First-principles data

Compound, Space group, Functional, Result
Sc4HfZr3, Pmn2_1, r²SCAN, single-crystal elastic constant C11 137 GPa; single-crystal elastic constant C12 44.7 GPa; single-crystal elastic constant C13 45.5 GPa; single-crystal elastic constant C22 119 GPa; single-crystal elastic constant C23 51.4 GPa; single-crystal elastic constant C33 136 GPa
YFe2AsN, Cmcm, r²SCAN, single-crystal elastic constant C44 79.1 GPa; single-crystal elastic constant C55 83.7 GPa; single-crystal elastic constant C66 75.7 GPa
HfZr3S6, C2/m, r²SCAN, single-crystal elastic constant C44 61.1 GPa; single-crystal elastic constant C55 63.5 GPa; single-crystal elastic constant C66 53.7 GPa; single-crystal elastic constant C15 -26.0 GPa; single-crystal elastic constant C25 21.6 GPa; single-crystal elastic constant C35 -4.4 GPa
Rh2MoO6, P-31m, r²SCAN, single-crystal elastic constant C11 432 GPa; single-crystal elastic constant C12 218 GPa; single-crystal elastic constant C13 215 GPa; single-crystal elastic constant C33 290 GPa; single-crystal elastic constant C44 192 GPa; single-crystal elastic constant C15 43.4 GPa